First-principles data

| Compound | Symmetry | Theory | Remark | Formation energy [eV per atom] |
|---|---|---|---|---|
| CuZnNI | R3m | DFT (PBE) | - | 0.48 |
| KLi2AuO2 | Imm2 | vdW-DF-C09 | doubtful: it relaxed to a cell whose proportions differ from the given one's by over 8% | -1.14 |
| Fe₂SbTe | P6̄m2 | PET-OMat-S (machine-learned potential) | - | 0.06 |
| ordered Zr₀.₅Ti₀.₅Ge | Pmma | MACE-MPA-0 (machine-learned potential) | doubtful | -0.51 |